First-principles data

Calculations on SnC (space group R3m) (ε_biax = +1.5% in the (0001) plane, all other strains zero) with DFT-r2SCAN (remark: doubtful: it includes the strain energy of another functional's geometry) yield an energy relative to the unstrained cell of 16.46 meV/atom.

Calculations on CuAlCl2Br2 (space group Cm) (uniaxially strained by -2% along [010]) with PET-OMat-S+D3(BJ) (machine-learned potential) yield an energy relative to the unstrained cell of 2.122 meV/atom and a uniaxial stress, positive in tension of -1.505 GPa.

Calculations on α-Fe (ε_biax = +4.5% in the (111) plane, all other strains zero) with MEAM (force field) yield an energy relative to the unstrained cell of 54.74 meV/atom and a mean in-plane stress, positive in tension of 14.73 GPa.

Calculations on MoSeTe (space group P6_3mc) (-0.5% (0001) biaxial strain) with PET-OMat-S+D3(BJ) (machine-learned potential) yield an energy relative to the unstrained cell of 0.645 meV/atom and a mean in-plane stress, positive in tension of -0.959 GPa.

With DFT-PBE, we obtain for InY2AlN4 (space group P-4m2) (-0.5% uniaxial strain along [100]) an energy relative to the unstrained cell of 0.112 meV/atom and a uniaxial stress, positive in tension of -0.481 GPa.

Calculations on HInO2 (space group Pmn2_1) (-1.2% (001) biaxial strain) with r2SCAN+D4 yield an energy relative to the unstrained cell of 2.491 meV/atom and a mean in-plane stress, positive in tension of -3.014 GPa.

With DFT-PBE, we obtain for Ba2TiSnO6 (space group P4/mmm) (ε_biax = -3% in the (110) plane, all other strains zero) an energy relative to the unstrained cell of 31.30 meV/atom and a mean in-plane stress, positive in tension of -12.96 GPa.

Calculations on cinnabar-type HgSe (space group P3221) (+2.25% biaxial strain in the (0001) plane, other dimensions held) with PET-MAD-S 1.6+D3(BJ) (machine-learned potential) yield an energy relative to the unstrained cell of 3.675 meV/atom and a mean in-plane stress, positive in tension of 0.895 GPa.

With PET-OMat-S (machine-learned potential), we obtain for Ti4Co7Ge3Si3 (space group R3m) (-1% (0001) biaxial strain) an energy relative to the unstrained cell of 3.051 meV/atom and a mean in-plane stress, positive in tension of -3.897 GPa.

With PET-OMat-S (machine-learned potential), we obtain for CdMnSe2 (space group C2/m) (-0.5% (010) biaxial strain) an energy relative to the unstrained cell of 0.303 meV/atom and a mean in-plane stress, positive in tension of -0.451 GPa.

With PET-OMAD-S (machine-learned potential), we obtain for CsCl (space group Pm-3m) (-3% biaxial strain in the (110) plane) an energy relative to the unstrained cell of 7.607 meV/atom and a mean in-plane stress, positive in tension of -1.321 GPa.

With PET-MAD-S 1.6 (machine-learned potential), we obtain for cubic AlN (space group F-43m) (+2.25% (111) biaxial strain) an energy relative to the unstrained cell of 15.31 meV/atom and a mean in-plane stress, positive in tension of 10.11 GPa.

With PET-OMAD-S+D3(BJ) (machine-learned potential), we obtain for ZrSiC2 (space group P6_3mc) (+2.4% (0001) biaxial strain) an energy relative to the unstrained cell of 13.74 meV/atom and a mean in-plane stress, positive in tension of 6.939 GPa.

With MACE-MPA-0 (machine-learned potential), we obtain for rutile MnF2 (space group P42/mnm) (+3.6% biaxial strain in the (001) plane) (remark: not the ground state) an energy relative to the unstrained cell of 11.53 meV/atom and a mean in-plane stress, positive in tension of 3.636 GPa.

With PET-OMAD-S (machine-learned potential), we obtain for ordered Zr0.5Ti0.5N (space group P3m1) (-0.5% (0001) biaxial strain) an energy relative to the unstrained cell of 0.621 meV/atom and a mean in-plane stress, positive in tension of -1.922 GPa.

Calculations on cubic BaZrO3 (space group Pm-3m) (-2.25% biaxial strain in the (001) plane) with rigid-ion Morse (force field) yield an energy relative to the unstrained cell of 21.65 meV/atom and a mean in-plane stress, positive in tension of -11.07 GPa.

With optB88-vdW, we obtain for PtPdCo2Si4 (space group Pm) (uniaxially strained by -3% along [010]) (remark: doubtful: it includes the strain energy of another functional's geometry) an energy relative to the unstrained cell of 6.208 meV/atom.

With MACE-MPA-0 (machine-learned potential), we obtain for Ni3Ag3Sn2 (space group Pmm2) (+1.6% axial strain along [001] at fixed cross-section) an energy relative to the unstrained cell of 1.179 meV/atom and a uniaxial stress, positive in tension of 1.420 GPa.

Calculations on Fe6CoPt (space group P4/mmm) (uniaxially strained by -1.2% along [110]) with SevenNet-l3i5 (machine-learned potential) yield an energy relative to the unstrained cell of 0.459 meV/atom and a uniaxial stress, positive in tension of -1.045 GPa.

With PET-OMat-S (machine-learned potential), we obtain for W5Mo (space group Cmmm) (uniaxially strained by -1% along [100]) an energy relative to the unstrained cell of 1.953 meV/atom and a uniaxial stress, positive in tension of -3.889 GPa.

With PET-OMAD-S+D3(BJ) (machine-learned potential), we obtain for Ba3TiO5 (space group I4/mcm) (+1% biaxial strain in the (110) plane, other dimensions held) an energy relative to the unstrained cell of 1.935 meV/atom and a mean in-plane stress, positive in tension of 1.801 GPa.

Calculations on ordered PbZr0.5Ti0.5O3 (space group P4mm) (-2.4% (110) biaxial strain) with DFT-PBEsol yield an energy relative to the unstrained cell of 11.13 meV/atom and a mean in-plane stress, positive in tension of -5.747 GPa.

With MACE-MPA-0 (machine-learned potential), we obtain for Ti3V2CN4 (space group R-3m) (+2.4% axial strain along [11-20] at fixed cross-section) an energy relative to the unstrained cell of 6.163 meV/atom and a uniaxial stress, positive in tension of 8.612 GPa.

Calculations on wurtzite InAs (space group P63mc) (+1% biaxial strain in the (11-20) plane) with PET-OMat-S (machine-learned potential) yield an energy relative to the unstrained cell of 1.808 meV/atom and a mean in-plane stress, positive in tension of 0.947 GPa.

Calculations on Nb3AlC2 (space group P6_3/mmc) (+2% (0001) biaxial strain) with CHGNet 0.3.0 (machine-learned potential) yield an energy relative to the unstrained cell of 4.538 meV/atom and a mean in-plane stress, positive in tension of 2.903 GPa.

Calculations on Zn7Se2Te5 (space group R3m) (-0.8% (0001) biaxial strain) with Stillinger-Weber (force field) yield an energy relative to the unstrained cell of 1.371 meV/atom and a mean in-plane stress, positive in tension of -1.065 GPa.

With GFN1-xTB (tight binding), we obtain for zinc-blende AgI (-1.5% (001) biaxial strain) an energy relative to the unstrained cell of 1.530 meV/atom and a mean in-plane stress, positive in tension of -0.457 GPa.

Calculations on ordered Ga0.5Al0.5P (space group P-4m2) (+3% axial strain along [100] at fixed cross-section) with GFN1-xTB (tight binding) yield an energy relative to the unstrained cell of 7.406 meV/atom and a uniaxial stress, positive in tension of 3.518 GPa.

With PET-OMat-S (machine-learned potential), we obtain for Sr3CdFe2O6 (space group C2/m) (+1.6% biaxial strain in the (100) plane, other dimensions held) an energy relative to the unstrained cell of 5.874 meV/atom and a mean in-plane stress, positive in tension of 3.868 GPa.

With PET-OMat-S (machine-learned potential), we obtain for Mg2TiO4 (space group P4122) (-3% biaxial strain in the (001) plane) an energy relative to the unstrained cell of 12.52 meV/atom and a mean in-plane stress, positive in tension of -6.256 GPa.

With Stillinger-Weber (force field), we obtain for a sheet of WSeTe (+2% in-plane biaxial strain) an energy relative to the unstrained cell of 10.24 meV/atom and a mean in-plane stress, positive in tension of 2.337 N/m.

With PET-MAD-S 1.6 (machine-learned potential), we obtain for a sheet of TaSe2 (-1.5% uniaxial strain along a shortest lattice vector) an energy relative to the unstrained cell of 1.837 meV/atom and a uniaxial stress, positive in tension of -1.085 N/m.